With r2SCAN shifted to the HSE06 gap, we obtain for the copper scandium tin sulfide CuScSnS3 (Cmcm) an index of refraction along a at a wavelength of 589 nm of 3.72, a b-axis refractive index at 589 nm of 3.61 and a refractive index at 589 nm for light polarized along c of 3.64.
Calculations on PdPt15Zn4 (P4/mmm) with r2SCAN yield a per-atom electron population of the occupied Pd(4d) states of 9.2, a band center ε_4d − EF of occupied Pd states of -2.87 eV, a per-atom electron population of the occupied Pt(5d) states of 9.0, a band center ε_5d − EF of occupied Pt states of -3.36 eV, a per-atom electron population of the occupied Zn(3d) states of 10 and a band center ε_3d − EF of occupied Zn states of -7.17 eV.
Calculations on Y4CTe2S (P2/m) with r2SCAN yield a reflectance (λ = 450 nm) of 26 %, a reflectance (λ = 550 nm) of 30 %, a reflectance (λ = 633 nm) of 32 % and a reflectance (λ = 650 nm) of 32 %.
Calculations on the cobalt iron selenide CoFeSe2 (P-4m2) with r2SCAN+rVV10 yield a mean Bader charge on cobalt atoms of 0.50 e, a mean Bader charge on iron atoms of 0.85 e and a mean Bader charge on selenium atoms of -0.68 e.
Calculations on CsNaAu (I4/mmm) with r2SCAN yield an unscreened intraband plasma energy of 1.98 eV, a smallest principal Drude plasma energy ħω_p of 1.29 eV, an energy of the lowest plasmon mode of 2.14 eV, a transparency bandwidth above the plasmon resonance of 0.10 eV, a plasmonic quality factor −ε1/ε2 at 633 nm of 1.2 and a fraction of incident sunlight absorbed by an opaque specimen of 55 %.
Calculations on the lanthanum cobalt manganese oxide La4CoMn3O12 (P-1) with r2SCAN+U yield a La 5d contribution to N(EF) in states per eV per La atom of 0.001, a La 4f contribution to N(EF) in states per eV per La atom of 0.001, a Co 3d contribution to N(EF) in states per eV per Co atom of 0.003, a Mn 3d contribution to N(EF) in states per eV per Mn atom of 0.055 and an O 2p contribution to N(EF) in states per eV per O atom of 0.012.
Calculations on Cm2Rh3Cu (R-3m) with r2SCAN yield a ΔHf of -0.61 eV/atom.
With r2SCAN+SOC, we obtain for the sodium titanium oxide Na2Ti3O7 (P21/m) a valence-band spin splitting of 0.00 meV, a spin-splitting parameter α of the valence band of 0.00 eV Å, a conduction-band spin splitting of 0.00 meV and a SOC-induced spin-splitting parameter α (conduction band) of 0.00 eV Å.
With r2SCAN+rVV10, we obtain for La4SiTe3 (I4/mmm) a NN La–Si separation of 3.02 angstrom and a NN La–Te separation of 3.21 angstrom.
Calculations on intermetallic Co4NiRh2Pt2 (C2/m) with r2SCAN yield a ⟨V_Bader⟩(Co) of 10.4 Å^3, a ⟨V_Bader⟩(Ni) of 10.6 Å^3, a ⟨V_Bader⟩(Rh) of 14.5 Å^3 and a ⟨V_Bader⟩(Pt) of 16.7 Å^3.
Calculations on intermetallic YNiAl (Pbcm) with r2SCAN yield a principal EFG component Vzz at the Y site of -4.13 ×10²¹ V/m², an asymmetry parameter η of the Y EFG tensor of 0.58, a principal EFG component Vzz at the Ni site of -1.53 ×10²¹ V/m², an asymmetry parameter η of the Ni EFG tensor of 0.63, a magnitude of e²qQ/h at the Ni site of 5.98 MHz and a frequency of the uppermost Ni NQR line of 3.18 MHz.
Calculations on TaRh5Zn4 (P4/mmm) with r2SCAN yield an unscreened intraband plasma energy of 4.12 eV, a smallest principal Drude plasma energy ħω_p of 3.41 eV, an energy of the lowest plasmon mode of 13.23 eV, a fraction of incident sunlight absorbed by an opaque specimen of 42 %, a light transmittance τv of a 10 nm layer of 25 % and a spectral width of the indefinite-permittivity range of 0.00 eV.